{"formula": "amorphous SiO2 with 4.1 OH per nm²", "case": "reaction O-[C3H9Si]* + MoO2Cl2 → O-MoO2Cl* + [C3H9Si]Cl at a full inhibitor layer of (diethylamino)trimethylsilane (bound by SiMe3(NEt2) + H* → SiC3H9* + C4H11N; 2.8 per nm²), less one molecule per cell,, 1.45 nm² cell, gas at 10 Pa", "xc": "transition-state theory on optB88-vdW//r2SCAN+rVV10", "remark": "not checked against measurements; one patch of a glass that a learned potential made; the slab has a lower form; with estimated vibrations", "log10(net TOF / s⁻¹) at 250 °C, without competing reactions": -9.0, "log10(net TOF / s⁻¹) at 400 °C, without competing reactions": -7.1, "log10(net TOF / s⁻¹) at 550 °C, without competing reactions": -5.8}